crystal, space group, functional, result
CsKAu2, Amm2, r2SCAN shifted to the HSE06 gap, static index of refraction (electronic only) 3.23; electronic contribution to the dielectric constant 10.4; refractive index at a wavelength of 589 nm 2.88; long-wavelength birefringence 1.096; optical anisotropy Δn (589 nm) 0.667; direct optical absorption onset E_onset at 1 μm⁻¹ 0.32 eV
Tl4TeBr2, I-42d, r2SCAN shifted to the HSE06 gap + SOC, static index of refraction (electronic only) 2.99; electronic contribution to the dielectric constant 8.96; refractive index at a wavelength of 589 nm 3.83; long-wavelength birefringence 0.141; optical anisotropy Δn (589 nm) 0.301; direct optical absorption onset E_onset at 1 μm⁻¹ 1.51 eV
CsRb2CrO4, I-42m, r2SCAN+U shifted to the HSE06 gap, static index of refraction (electronic only) 1.73; electronic contribution to the dielectric constant 2.98; refractive index at a wavelength of 589 nm 1.76; long-wavelength birefringence 0.011; optical anisotropy Δn (589 nm) 0.014; direct optical absorption onset E_onset at 1 μm⁻¹ 2.57 eV
NaTlB2Br8, R-3, r2SCAN+rVV10 shifted to the HSE06 gap, static index of refraction (electronic only) 1.91; electronic contribution to the dielectric constant 3.66; refractive index at a wavelength of 589 nm 1.96; long-wavelength birefringence 0.013; optical anisotropy Δn (589 nm) 0.016; Abbe value 31